DFT results

Crystal & Space group & System & Functional & Result \\
\hline
K3Br2Cl & P-3m1 & interstitial H & r²SCAN, against HSE06's band edges & interstitial hydrogen donor depth E$_C$ − E$_D$ 2.49 eV; acceptor transition level relative to the valence band maximum 3.64 eV; energy separation between the deepest defect level and the nearest band edge 2.49 eV \\
NbVO5 & P21/c & interstitial H & r²SCAN+rVV10, against HSE06's band edges & interstitial hydrogen donor depth E$_C$ − E$_D$ 0.06 eV; energy separation between the deepest defect level and the nearest band edge 0.06 eV \\
NaGe$_2$N$_3$ & Cc, monoclinic & H$_{i}$ & a hydrogen-like model (on r²SCAN's band mass) & interstitial hydrogen donor depth E$_C$ − E$_D$ 0.04 eV; energy separation between the deepest defect level and the nearest band edge 0.04 eV \\